Within PET-OMAD-S (machine-learned potential), W6SnPb [F4132, #210] (2 + 2 superlattice) is found to have a G_VRH of 97.75 GPa, a VRH-averaged elastic modulus E of 258.4 GPa, a Poisson's ratio (Voigt–Reuss–Hill average) of 0.322, a longitudinal sound velocity vl (polycrystalline) of 4.588 km/s, a polycrystalline transverse sound velocity of 2.353 km/s and a Debye temperature from elastic constants of 306.4 K.
Au3GaTe2Se2 [Fmm2] (1 + 1 superlattice) was studied in PET-OMat-S (machine-learned potential), where its G_VRH equals 12.23 GPa, its VRH-averaged elastic modulus E equals 34.23 GPa, its highest phonon frequency at q = 0 for the cell used in the calculation equals 210.1 cm^-1, its Poisson's ratio (Voigt–Reuss–Hill average) equals 0.400, its longitudinal sound velocity vl (polycrystalline) equals 3.046 km/s and its polycrystalline transverse sound velocity equals 1.244 km/s.
Within PET-MAD-S 1.6 (machine-learned potential), NbMoAs2 [C2] (3 + 3 superlattice) is found to have a G_VRH of 92.67 GPa, a VRH-averaged elastic modulus E of 233.2 GPa, a Poisson's ratio (Voigt–Reuss–Hill average) of 0.259, a longitudinal sound velocity vl (polycrystalline) of 5.843 km/s, a polycrystalline transverse sound velocity of 3.335 km/s and a Debye temperature from elastic constants of 430.2 K.
B19 TiAu [Pmma, #51] was studied in DFT (r2SCAN) (remark: doubtful), where its G_VRH equals 54.98 GPa, its VRH-averaged elastic modulus E equals 146.6 GPa, its Poisson's ratio (Voigt–Reuss–Hill average) equals 0.333, its longitudinal sound velocity vl (polycrystalline) equals 4.264 km/s, its polycrystalline transverse sound velocity equals 2.135 km/s and its Debye temperature from elastic constants equals 278.1 K.
Within PET-MAD-S 1.6 (machine-learned potential), PdPtAuZn [P4/mmm, #123] (1 + 1 superlattice) is found to have a G_VRH of 58.80 GPa, a VRH-averaged elastic modulus E of 156.8 GPa, an elastic stiffness constant C11 of 216.6 GPa, an elastic stiffness constant C12 of 107.4 GPa, an elastic stiffness constant C13 of 140.5 GPa and an elastic stiffness constant C33 of 206.8 GPa.
LuScNAs [P21/m, #11] (2 + 2 superlattice) was studied in PET-OMat-S (machine-learned potential), where its G_VRH equals 62.87 GPa, its VRH-averaged elastic modulus E equals 160.1 GPa, its Poisson's ratio (Voigt–Reuss–Hill average) equals 0.273, its longitudinal sound velocity vl (polycrystalline) equals 5.121 km/s, its polycrystalline transverse sound velocity equals 2.862 km/s and its Debye temperature from elastic constants equals 371.1 K.
Cu4Ge2Se3S3 [Pmm2, #25] (1 + 1 superlattice) was studied in PET-OMAD-S (machine-learned potential), where its G_VRH equals 26.68 GPa, its VRH-averaged elastic modulus E equals 71.50 GPa, its Poisson's ratio (Voigt–Reuss–Hill average) equals 0.340, its longitudinal sound velocity vl (polycrystalline) equals 4.597 km/s, its polycrystalline transverse sound velocity equals 2.264 km/s and its Debye temperature from elastic constants equals 281.3 K.
Within MACE-MPA-0 (machine-learned potential), Zr6CN2 [P-31m, #162] is found to have a G_VRH of 66.34 GPa, a VRH-averaged elastic modulus E of 170.4 GPa, an elastic stiffness constant C11 of 264.9 GPa, an elastic stiffness constant C12 of 67.24 GPa, an elastic stiffness constant C13 of 72.12 GPa and an elastic stiffness constant C33 of 232.3 GPa.
TaNbFe4Pt2 [P4/mmm, #123] (1 + 1 superlattice) was studied in PET-OMat-S (machine-learned potential), where its G_VRH equals 78.81 GPa, its VRH-averaged elastic modulus E equals 183.0 GPa, its elastic stiffness constant C11 equals 165.4 GPa, its elastic stiffness constant C12 equals 98.09 GPa, its elastic stiffness constant C13 equals 49.02 GPa and its elastic stiffness constant C33 equals 117.7 GPa.
Within PET-OMat-S (machine-learned potential), Fe4RbKSe4 [P4/mmm] (1 + 1 superlattice) is found to have a G_VRH of 18.28 GPa, a VRH-averaged elastic modulus E of 42.88 GPa, a Poisson's ratio (Voigt–Reuss–Hill average) of 0.173, a longitudinal sound velocity vl (polycrystalline) of 3.009 km/s, a polycrystalline transverse sound velocity of 1.893 km/s and a Debye temperature from elastic constants of 222.7 K.
KRbTiCl5 [Pmm2, #25] (2 + 2 superlattice) was studied in MACE-MPA-0 (machine-learned potential), where its G_VRH equals 5.46 GPa, its VRH-averaged elastic modulus E equals 14.65 GPa, its Poisson's ratio (Voigt–Reuss–Hill average) equals 0.342, its longitudinal sound velocity vl (polycrystalline) equals 3.123 km/s, its polycrystalline transverse sound velocity equals 1.529 km/s and its Debye temperature from elastic constants equals 162.6 K.
Within PET-OMat-S (machine-learned potential), La2Au8InAg [P-4m2, #115] (1 + 1 superlattice) is found to have a G_VRH of 21.76 GPa, a VRH-averaged elastic modulus E of 60.85 GPa, a Poisson's ratio (Voigt–Reuss–Hill average) of 0.398, a longitudinal sound velocity vl (polycrystalline) of 3.083 km/s, a polycrystalline transverse sound velocity of 1.269 km/s and a Debye temperature from elastic constants of 154.3 K.
Within PET-OMAD-S (machine-learned potential), Ca2Pd2In [Immm, #71] is found to have a G_VRH of 27.23 GPa, a VRH-averaged elastic modulus E of 71.87 GPa, a highest phonon frequency at q = 0 for the cell used in the calculation of 199.4 cm^-1, a Poisson's ratio (Voigt–Reuss–Hill average) of 0.320, a longitudinal sound velocity vl (polycrystalline) of 4.117 km/s and a polycrystalline transverse sound velocity of 2.119 km/s.
Within MACE-MPA-0 (machine-learned potential), CoNiAu2Cu2In2 [P-4m2, #115] (1 + 1 superlattice) (remark: not the ground state; doubtful: it relaxed to a cell whose proportions differ from the given one's by over 8%) is found to have a G_VRH of 26.77 GPa, a VRH-averaged elastic modulus E of 75.16 GPa, a highest phonon frequency at q = 0 for the cell used in the calculation of 186.6 cm^-1, a Poisson's ratio (Voigt–Reuss–Hill average) of 0.404, a longitudinal sound velocity vl (polycrystalline) of 3.760 km/s and a polycrystalline transverse sound velocity of 1.510 km/s.
Fe6AlGa [P4/mmm, #123] (1 + 1 superlattice) was studied in PET-OMat-S (machine-learned potential), where its G_VRH equals 43.99 GPa, its VRH-averaged elastic modulus E equals 117.5 GPa, its Poisson's ratio (Voigt–Reuss–Hill average) equals 0.336, its longitudinal sound velocity vl (polycrystalline) equals 4.846 km/s, its polycrystalline transverse sound velocity equals 2.408 km/s and its Debye temperature from elastic constants equals 353.3 K.
Within MACE-MPA-0 (machine-learned potential), Fe3Co2Ir2Cu [P4/mmm, #123] (2 + 2 superlattice) is found to have a G_VRH of 51.11 GPa, a VRH-averaged elastic modulus E of 141.3 GPa, an elastic stiffness constant C11 of 324.3 GPa, an elastic stiffness constant C12 of 76.19 GPa, an elastic stiffness constant C13 of 200.2 GPa and an elastic stiffness constant C33 of 206.0 GPa.
Cu3Ni3Sn2 [P-3m1, #164] (2 + 2 superlattice) was studied in PET-OMat-S (machine-learned potential), where its G_VRH equals 46.60 GPa, its VRH-averaged elastic modulus E equals 125.2 GPa, its Poisson's ratio (Voigt–Reuss–Hill average) equals 0.344, its longitudinal sound velocity vl (polycrystalline) equals 4.606 km/s, its polycrystalline transverse sound velocity equals 2.249 km/s and its Debye temperature from elastic constants equals 315.0 K.
Within DFT-PBEsol, HfBiSb [Pma2, #28] (2 + 2 superlattice) is found to have a G_VRH of 33.63 GPa, a VRH-averaged elastic modulus E of 89.43 GPa, a Poisson's ratio (Voigt–Reuss–Hill average) of 0.330, a longitudinal sound velocity vl (polycrystalline) of 3.423 km/s, a polycrystalline transverse sound velocity of 1.726 km/s and a Debye temperature from elastic constants of 197.1 K.
NbMoW6 [Pmmm, #47] (1 + 1 superlattice) was studied in PET-OMat-S (machine-learned potential), where its G_VRH equals 121.7 GPa, its VRH-averaged elastic modulus E equals 317.8 GPa, its Poisson's ratio (Voigt–Reuss–Hill average) equals 0.306, its longitudinal sound velocity vl (polycrystalline) equals 5.150 km/s, its polycrystalline transverse sound velocity equals 2.724 km/s and its Debye temperature from elastic constants equals 357.2 K.
Ti4Co [I4/m, #87] was studied in MACE-MPA-0 (machine-learned potential), where its G_VRH equals 28.63 GPa, its VRH-averaged elastic modulus E equals 79.66 GPa, its elastic stiffness constant C11 equals 172.4 GPa, its elastic stiffness constant C12 equals 92.72 GPa, its elastic stiffness constant C13 equals 90.26 GPa and its elastic stiffness constant C33 equals 207.7 GPa.
Zr2Ge [I4/mcm, #140] was studied in PET-OMat-S (machine-learned potential), where its G_VRH equals 84.00 GPa, its VRH-averaged elastic modulus E equals 204.3 GPa, its elastic stiffness constant C11 equals 212.9 GPa, its elastic stiffness constant C12 equals 62.87 GPa, its elastic stiffness constant C13 equals 71.99 GPa and its elastic stiffness constant C33 equals 242.6 GPa.
Co3Ni3Pt2 [Pmmn, #59] (2 + 2 superlattice) was studied in EAM (force field), where its G_VRH equals 60.26 GPa, its VRH-averaged elastic modulus E equals 164.3 GPa, its Poisson's ratio (Voigt–Reuss–Hill average) equals 0.363, its longitudinal sound velocity vl (polycrystalline) equals 4.604 km/s, its polycrystalline transverse sound velocity equals 2.135 km/s and its Debye temperature from elastic constants equals 315.6 K.
Within PET-MAD-S 1.6 (machine-learned potential), BaCaHg2Ge2 [P-6m2, #187] (2 + 2 superlattice) is found to have a G_VRH of 28.22 GPa, a VRH-averaged elastic modulus E of 70.22 GPa, a Poisson's ratio (Voigt–Reuss–Hill average) of 0.244, a longitudinal sound velocity vl (polycrystalline) of 3.348 km/s, a polycrystalline transverse sound velocity of 1.948 km/s and a Debye temperature from elastic constants of 214.7 K.
Ta3Te [Pm-3n, #223] was studied in PET-MAD-S 1.6 (machine-learned potential), where its G_VRH equals 89.68 GPa, its VRH-averaged elastic modulus E equals 230.3 GPa, its elastic stiffness constant C11 equals 344.5 GPa, its elastic stiffness constant C12 equals 94.17 GPa, its elastic stiffness constant C44 equals 71.56 GPa and its highest phonon frequency at q = 0 for the cell used in the calculation equals 221.8 cm^-1.
Within Stillinger-Weber (force field), Zn4S2TeSe [I-4, #82] (1 + 1 superlattice) is found to have a G_VRH of 34.96 GPa, a VRH-averaged elastic modulus E of 91.80 GPa, a highest phonon frequency at q = 0 for the cell used in the calculation of 436.5 cm^-1, a Poisson's ratio (Voigt–Reuss–Hill average) of 0.313, a longitudinal sound velocity vl (polycrystalline) of 5.149 km/s and a polycrystalline transverse sound velocity of 2.687 km/s.
Within PET-OMAD-S (machine-learned potential), Ta3Nb3GaPt [R-3, #148] (2 + 2 superlattice) is found to have a G_VRH of 75.82 GPa, a VRH-averaged elastic modulus E of 200.0 GPa, a Poisson's ratio (Voigt–Reuss–Hill average) of 0.319, a longitudinal sound velocity vl (polycrystalline) of 4.619 km/s, a polycrystalline transverse sound velocity of 2.380 km/s and a Debye temperature from elastic constants of 309.5 K.
Within MACE-MPA-0 (machine-learned potential), PdPt2NiSi2 [P3m1] is found to have a G_VRH of 52.21 GPa, a VRH-averaged elastic modulus E of 141.5 GPa, an elastic stiffness constant C11 of 248.5 GPa, an elastic stiffness constant C12 of 151.2 GPa, an elastic stiffness constant C13 of 129.5 GPa and an elastic stiffness constant C33 of 180.1 GPa.
Within PET-MAD-S 1.6 (machine-learned potential), YZn2AlGa [P4/nmm, #129] (1 + 1 superlattice) is found to have a G_VRH of 49.72 GPa, a VRH-averaged elastic modulus E of 124.5 GPa, an elastic stiffness constant C11 of 146.3 GPa, an elastic stiffness constant C12 of 45.61 GPa, an elastic stiffness constant C13 of 56.74 GPa and an elastic stiffness constant C33 of 142.3 GPa.
Co2Ni3Pt3Al4 [Pc, #7] (2 + 2 superlattice) was studied in EAM (force field) (remark: doubtful: it relaxed to a cell whose proportions differ from the given one's by over 8%), where its G_VRH equals 45.17 GPa, its VRH-averaged elastic modulus E equals 123.3 GPa, its Poisson's ratio (Voigt–Reuss–Hill average) equals 0.365, its longitudinal sound velocity vl (polycrystalline) equals 4.564 km/s, its polycrystalline transverse sound velocity equals 2.106 km/s and its Debye temperature from elastic constants equals 297.3 K.
Within DFT-PBEsol, Mn2Co4SiGe [P4/mmm] (1 + 1 superlattice) is found to have a G_VRH of 109.9 GPa, a VRH-averaged elastic modulus E of 285.3 GPa, a Poisson's ratio (Voigt–Reuss–Hill average) of 0.298, a longitudinal sound velocity vl (polycrystalline) of 6.741 km/s, a polycrystalline transverse sound velocity of 3.615 km/s and a Debye temperature from elastic constants of 540.2 K.
Within MACE-MPA-0 (machine-learned potential), zinc-blende SiSn is found to have a G_VRH of 26.16 GPa, a VRH-averaged elastic modulus E of 69.75 GPa, an elastic stiffness constant C11 of 96.03 GPa, an elastic stiffness constant C12 of 56.60 GPa, an elastic stiffness constant C44 of 31.61 GPa and a Poisson's ratio (Voigt–Reuss–Hill average) of 0.333.
Within PET-OMAD-S (machine-learned potential), Al2SbAs [Cmmm, #65] (1 + 1 superlattice) is found to have a G_VRH of 19.74 GPa, a VRH-averaged elastic modulus E of 52.70 GPa, a highest phonon frequency at q = 0 for the cell used in the calculation of 355.6 cm^-1, a Poisson's ratio (Voigt–Reuss–Hill average) of 0.335, an empirically predicted hardness HV of 2.981 GPa and a longitudinal sound velocity vl (polycrystalline) of 4.556 km/s.